Calculated properties

r2SCAN predicts that the Σ5 (310)[001] symmetric tilt CSL boundary in L1₂ Al₃Sc with Al substituted by Ti (Γ = 1/1.06 atoms/nm²) (remark: not checked against measurements) has a segregation energy at the most stable site, relative to a substitutional site in bulk Al₃Sc (negative = favorable segregation) of -1.29 eV.